Task: estimate the LAK on r²SCAN geometries result for an In atom (neighbours O at 2.12, 2.15, 2.18, 2.21, 2.28 and 2.28 Å; nearest metal Zn at 3.05 Å; 5.17 Å from the defect) at an O vacancy (charge +1; the missing O was bonded to 2 In and 1 Ga; nearest metals In at 1.1 Å, In at 2.4 Å, Ga at 2.9 Å, Ga at 3.3 Å and Zn at 3.7 Å) in a-InGaZnO$_{4}$ model prepared by cooling at 270 K/ps (remark: not checked against measurements; a learned potential made the glass; the structure isn't a minimum in HSE06; the isotropic part lacks core polarization; this form is never the stable one in HSE06).
Answer: isotropic hyperfine interaction with the indium-115 nucleus 31.7 MHz, ¹¹⁵In A-tensor principal value (smallest by absolute value) 30.6 MHz, intermediate-magnitude principal value of the ¹¹⁵In hyperfine tensor 30.8 MHz and strongest principal hyperfine coupling to the indium-115 nucleus 33.8 MHz